{"compound": "BaPt2In", "space_group": "P63/mmc", "system": "(10-10) surface, 4.0 Å film", "method": "HSE06", "remark": "doubtful: it includes the strain energy of another functional's geometry", "surface energy γ [J/m^2]": 1.0}
{"compound": "Ga5AlN5As", "space_group": "Cm", "method": "r²SCAN", "cell parameter a [Å]": 12.22, "unit cell dimension b [Å]": 3.306, "length of lattice vector c [Å]": 7.909}
{"compound": "Sn2PtS6", "space_group": "R-3", "method": "sX-LDA", "effective mass of electrons [m_0]": 0.79}
{"compound": "Rh3PtGa2", "space_group": "P2/m", "system": "neutral rhodium vacancy (12-fold site), relative to the pure elements, supercell of 24 atoms", "method": "HSE06", "remark": "doubtful: it includes the strain energy of another functional's geometry", "ΔE_f [eV]": 1.6}
{"compound": "AgLiCdSiSe3S", "space_group": "P1", "method": "PET-OMAD-S+D3(BJ) (machine-learned potential)", "v_t (polycrystal) [km s⁻¹]": 1.758, "Debye temperature derived from elastic moduli [K]": 209.6}
{"compound": "HfTa4C5", "space_group": "I4/m", "system": "(110) surface plane, t_film = 10.0 Å", "method": "SCAN+rVV10", "remark": "doubtful: it includes the strain energy of another functional's geometry", "surface energy γ [J/m^2]": 2.9}
{"compound": "VRhAs", "space_group": "Pnma", "method": "PBEsol+DMFT", "max. long-lived d moment (PM state) [μ_B]": 1.083, "maximum equal-time d-shell moment [μ_B]": 2.163, "effective mass enhancement": 2.408}
{"compound": "CrIr5", "space_group": "P-62m", "method": "SevenNet-l3i5 (machine-learned potential)", "remark": "without LO-TO splitting", "highest phonon wavenumber at q = 0 (without LO–TO splitting) [cm⁻¹]": 251}
{"compound": "NaSrBO3", "space_group": "P2_1/c", "method": "DD-r²SCANH", "theoretical widest DOS gap near the Fermi level E_F [eV]": 7.712, "theoretical E_LUMO − E_HOMO [eV]": 7.712}
{"compound": "Ag2S3", "space_group": "Fdd2", "system": "(100) surface plane, t_film = 12.0 Å", "method": "r²SCAN", "EA [eV]": 4.3}
{"compound": "SnGeSi4", "space_group": "P3m1", "system": "Ga substituting for Ge (next to 1 Ge and 3 Si), 1 in 6", "method": "GGA-PBEsol", "density of states within about 0.4 eV of the Fermi energy [states/eV per atom]": 0.099}
{"compound": "Hf2Zr2C3", "space_group": "P-1", "method": "HSE06", "density of states within about 0.2 eV of the Fermi energy [states/eV per atom]": 0.270}
{"compound": "TaMo", "space_group": "C2/m", "system": "(100) surface plane, t_film = 11.9 Å", "method": "MS0", "remark": "doubtful: it includes the strain energy of another functional's geometry", "surface energy γ [J/m^2]": 3.1}
{"compound": "Sc3NO3", "space_group": "P2_1/m", "method": "HSE06", "volume per atom [A^3/atom]": 11}
{"compound": "Mg2CdAg3Cu2", "space_group": "C222", "method": "r²SCAN", "density of states within about 0.4 eV of the Fermi energy [states/eV per atom]": 0.280, "formation energy referenced to the I4/mmm phases of MgAg2Cu and MgCd2Cu [meV/atom]": -12.44}
{"compound": "BaAgCuAs2", "space_group": "P4/nmm", "method": "GGA-PBEsol", "volume per atom [A^3/atom]": 21}